Simulation summary

At the PET-OMat-S (machine-learned potential) level, Pt4GeS4Se [R3m] shows a ΔEf of 0.0 eV/atom. At the r²SCAN+rVV10 level, ZrCo₂Sb [P6₃/mmc] shows a ΔEf of -0.3 eV/atom. According to PET-MAD-S 1.6 (machine-learned potential), NaCaScF₆ [P3] has a ΔEf of -4.0 eV/atom. According to PET-MAD-S 1.6+D3(BJ) (machine-learned potential), MgZn₄Se₄Te [Imm2] has a ΔEf of -0.9 eV/atom. At the OFR2 level, PtRh₃Al₄ [Im3̄m] shows a ΔEf of -1.0 eV/atom. According to GGA-PBEsol, Ag2CdSiSSe3 [Cm] has a ΔEf of -0.3 eV/atom. According to SevenNet-l3i5 (machine-learned potential), C₂H₄Sb₄ [P2₁/c] (remark: doubtful: it includes the strain energy of another functional's geometry) has a ΔEf of 0.7 eV/atom. According to WC, TaNi₂Al₂Ge [I4/mmm] (remark: doubtful: it includes the strain energy of another functional's geometry) has a ΔEf of -0.4 eV/atom.